rev-vdW-DF2 run on orthorhombic TaRh2 (space group Cmmm), (010) surface plane, 17.9 Å film finished: work function = 4.99 eV
MGGAC run on Pd4AuIn (space group C2/m), (100) surface, 8.4 Å film finished: work function = 4.62 eV
HSE06 run on Y5InTe4, (001) film, about 9 Å thick (on the ordered crystal's own axes), with Al for the outermost In finished: work function = 3.10 eV
HSE06 run on tetragonal Ti5Te4 (space group I4/m), (110) surface plane, 14.3 Å film finished: work function = 3.85 eV
r2SCAN+SOC run on orthorhombic YPd2Ga (space group Pnma), (100) surface plane, 10.9 Å film finished: work function = 4.34 eV
PBEsol run on HfTiNi2, (11-20) film, about 8 Å thick (on the ordered crystal's own axes) finished: work function = 3.96 eV
r2SCAN run on tetragonal Fe2NiGa (space group I4/mmm), (100) surface plane, 5.2 Å film finished: work function = 4.45 eV
r2SCAN+SOC run on cubic TaGe (space group P2_13), (001) surface plane, 5.1 Å film finished: work function = 4.06 eV
r2SCAN run on InSbTe2, sheet finished: work function = 3.97 eV
HSE06 run on YCo2Si2 (space group I4/mmm), (100) surface, 9.6 Å film finished: work function = 4.17 eV
PBEsol run on tetragonal CaAg2Ge2 (space group I4/mmm), (100) surface plane, 8.6 Å film finished: work function = 4.06 eV
HSE03 run on hexagonal HfCu2 (space group P6/mmm), (11-20) surface plane, 12.7 Å film finished: work function = 4.17 eV
HSE06 run on UCu2Si2 (space group I4/mmm), (100) surface, 3.9 Å film finished: work function = 4.12 eV
HSE06 run on Pt (platinum), (10-10) film, about 10 Å thick, with Ag for the outermost Pt finished: work function = 4.68 eV
PBEsol run on hexagonal Ca2LaGa6 (space group P6/mmm), (10-10) surface plane, 19.1 Å film finished: work function = 4.08 eV
N12 run on ZrTi2Sn2S10, point defect Bi(S) (next to 3 Ti) in a sheet, 1 in 30 (remark: doubtful) finished: work function = 5.29 eV